Computed values

Calculations on Ga2Te (space group P-3m1) with r2SCAN+rVV10 yield a calculated density of 5.36 g/cm^3, a signed distance to the hull of all other phases (positive above) of 127 meV per atom, a cohesive energy of the solid of 3.01 eV atom⁻¹ and a total DOS at the Fermi energy of 0.25 per eV per atom.
With r2SCAN+rVV10, we obtain for BiIn3Te6 (space group P21/m) a calculated density of 5.99 g/cm^3 and a signed distance to the hull of all other phases (positive above) of 22 meV per atom.
With r²SCAN, we obtain for Al2TaO5 (space group P1) a calculated density of 6.81 g/cm^3, a signed distance to the hull of all other phases (positive above) of 67 meV per atom and a cohesive energy of the solid of 6.77 eV atom⁻¹.
With r2SCAN+U, we obtain for NaMoO2 (space group I41/amd) a calculated density of 5.60 g/cm^3 and a signed distance to the hull of all other phases (positive above) of 115 meV per atom.
With r²SCAN, we obtain for Zr3W2N3 (space group P4/nmm) a calculated density of 10.83 g/cm^3, a cohesive energy of the solid of 7.36 eV atom⁻¹ and a total DOS at the Fermi energy of 0.247 per eV per atom.
With r²SCAN, we obtain for Ga5Ge2 (space group Cmce) a calculated density of 5.78 g/cm^3, a signed distance to the hull of all other phases (positive above) of 54 meV per atom, a cohesive energy of the solid of 3.08 eV atom⁻¹ and a total DOS at the Fermi energy of 0.17 per eV per atom.
Calculations on IrTaO5 (space group P2/m) with r2SCAN+rVV10 yield a calculated density of 9.17 g/cm^3, a cohesive energy of the solid of 6.19 eV atom⁻¹ and a total DOS at the Fermi energy of 0.171 per eV per atom.
As measured, Bi4Te3 (R-3m) has a density of 8.45 g/cm³ (pilsenite). Calculations on pilsenite (Bi4Te3) with r2SCAN+rVV10 yield a calculated density of 8.35 g/cm^3, a signed distance to the hull of all other phases (positive above) of -8 meV per atom, a cohesive energy of the solid of 2.73 eV atom⁻¹ and a total DOS at the Fermi energy of 0.02 per eV per atom.
Calculations on LaMgTiN3 (space group Imm2) with r²SCAN yield a calculated density of 5.45 g/cm^3, a signed distance to the hull of all other phases (positive above) of 50 meV per atom and a cohesive energy of the solid of 5.62 eV atom⁻¹.
With r²SCAN, we obtain for Na2W4O13 (space group P-1) a calculated density of 6.72 g/cm^3 and a cohesive energy of the solid of 5.99 eV atom⁻¹.
Calculations on MgPdInSb3 (space group R3m) with r2SCAN+rVV10 yield a calculated density of 6.36 g/cm^3, a signed distance to the hull of all other phases (positive above) of 151 meV per atom, a cohesive energy of the solid of 3.12 eV atom⁻¹ and a total DOS at the Fermi energy of 0.54 per eV per atom.
With r²SCAN, we obtain for Ba3Ti2VN6 (space group P4/nmm) a calculated density of 5.64 g/cm^3, a signed distance to the hull of all other phases (positive above) of 78 meV per atom, a cohesive energy of the solid of 5.48 eV atom⁻¹ and a total DOS at the Fermi energy of 0.10 per eV per atom.
Experiment gives NiFe2O4 (spinel, Fd-3m) a density of 5.38 g/cm³ (X-ray density). With r2SCAN+U, we obtain for NiFe2O4 (space group C2/m) a calculated density of 5.44 g/cm^3.
Calculations on InZr3N5 (space group Pmma) with r²SCAN yield a calculated density of 6.23 g/cm^3, a signed distance to the hull of all other phases (positive above) of 68 meV per atom and a cohesive energy of the solid of 6.18 eV atom⁻¹.
With r²SCAN, we obtain for Hf2Mn3Al (space group R-3m) a calculated density of 9.33 g/cm^3, a cohesive energy of the solid of 4.64 eV atom⁻¹ and a total DOS at the Fermi energy of 0.781 per eV per atom.
Calculations on V2RuAg (space group I-4m2) with r²SCAN yield a calculated density of 8.93 g/cm^3, a signed distance to the hull of all other phases (positive above) of 530 meV per atom, a cohesive energy of the solid of 4.38 eV atom⁻¹ and a total DOS at the Fermi energy of 0.85 per eV per atom.
With r2SCAN+U, we obtain for Mg2MoO4 (space group P4122) a calculated density of 4.39 g/cm^3.
With r2SCAN+rVV10, we obtain for PAt3O4 (space group P21/m) a calculated density of 5.96 g/cm^3, a signed distance to the hull of all other phases (positive above) of -8 meV per atom and a total DOS at the Fermi energy of 0.11 per eV per atom.
With PBEsol, we obtain for TiPd2Zn (space group Fm-3m) a calculated density of 9.37 g/cm^3, a signed distance to the hull of all other phases (positive above) of 45 meV per atom and a total DOS at the Fermi energy of 0.73 per eV per atom.
Calculations on CaPb2SnTe4 (space group P4/mmm) with r2SCAN+rVV10 yield a calculated density of 6.78 g/cm^3, a signed distance to the hull of all other phases (positive above) of 10 meV per atom and a cohesive energy of the solid of 3.53 eV atom⁻¹.
With r²SCAN, we obtain for FeCoSi (space group Pnma) a calculated density of 7.16 g/cm^3, a cohesive energy of the solid of 4.95 eV atom⁻¹ and a total DOS at the Fermi energy of 0.635 per eV per atom.
With r²SCAN, we obtain for Ca2TiReO6 (space group P-1) a calculated density of 6.13 g/cm^3, a signed distance to the hull of all other phases (positive above) of 73 meV per atom and a cohesive energy of the solid of 6.17 eV atom⁻¹.
With r²SCAN, we obtain for Pd2O3 (space group P2/m) (spin polarization neglected) a calculated density of 7.68 g/cm^3, a cohesive energy of the solid of 3.85 eV atom⁻¹ and a total DOS at the Fermi energy of 0.207 per eV per atom.
Calculations on Be3Bi2P4 (space group P-3m1) with r2SCAN+rVV10 yield a calculated density of 6.04 g/cm^3, a signed distance to the hull of all other phases (positive above) of 334 meV per atom, a cohesive energy of the solid of 3.40 eV atom⁻¹ and a total DOS at the Fermi energy of 0.27 per eV per atom.
Measurements on HfTiO4 (Pbcn) find a density of 7.21 g/cm³. With r2SCAN+U, we obtain for HfTiO4 (space group P-421m) a calculated density of 6.99 g/cm^3.
When HfTe5 (Cmcm) is measured, the density is 6.806 g/cm³ (298 K, pycnometry). With r2SCAN+rVV10, we obtain for HfTe5 (space group P-3m1) (no spin) a calculated density of 6.93 g/cm^3, a cohesive energy of the solid of 3.63 eV atom⁻¹ and a total DOS at the Fermi energy of 0.103 per eV per atom.
In experiments on V2O5 (Pmmn), the density is 3.36 g/cm³ (293 K) and the cohesive energy is 5.68 eV per atom (atomization enthalpy at 298 K, from measured heats, thermochemical cycle). Calculations on V2O5 (space group P321) with r2SCAN+rVV10 yield a calculated density of 2.49 g/cm^3, a signed distance to the hull of all other phases (positive above) of 97 meV per atom and a cohesive energy of the solid of 5.85 eV atom⁻¹.
Measurements on NiO (Fm-3m) find a density of 6.69 g/cm³ (293 K) and a cohesive energy of 4.7237 eV per atom (cubic, 0 K). Calculations on rock salt NiO with r²SCAN yield a calculated density of 6.88 g/cm^3, a signed distance to the hull of all other phases (positive above) of -60 meV per atom and a cohesive energy of the solid of 4.91 eV atom⁻¹.
Calculations on Fe4Mo3O15 (space group R3) with r2SCAN+U yield a calculated density of 3.36 g/cm^3 and a signed distance to the hull of all other phases (positive above) of 98 meV per atom.
With r²SCAN, we obtain for FeB4 (space group Pnnm) a calculated density of 4.63 g/cm^3, a signed distance to the hull of all other phases (positive above) of 14 meV per atom, a cohesive energy of the solid of 5.98 eV atom⁻¹ and a total DOS at the Fermi energy of 0.29 per eV per atom.
With r²SCAN, we obtain for Ba2Al2Se5 (space group C2/c) a calculated density of 4.34 g/cm^3, a signed distance to the hull of all other phases (positive above) of 24 meV per atom and a cohesive energy of the solid of 4.35 eV atom⁻¹.
Measurements on AgGaS2 (chalcopyrite, I-42d) find a density of 4.72 g/cm³ (X-ray). With PBEsol, we obtain for AgGaS2 (space group R-3m) a calculated density of 5.87 g/cm^3, a signed distance to the hull of all other phases (positive above) of 136 meV per atom and a total DOS at the Fermi energy of 0.14 per eV per atom.